Calculated properties

LiInGeS4 (I-4) | PBEsol+D3 | C33: 46.13 GPa | C44: 25.28 GPa | polycrystalline Poisson's ratio ν (Hill average): 0.311 | polycrystalline longitudinal sound velocity: 3.824 km/s | shear sound speed (polycrystalline): 2.004 km/s | Debye temperature from elastic wave velocities: 236.8 K
monoclinic ordered Ba0.5Ca1.5ZnNAs (#6) | HSE06 hybrid DFT | calculated lowest direct bandgap: 1.601 eV | median optical excitation energy: 4.855 eV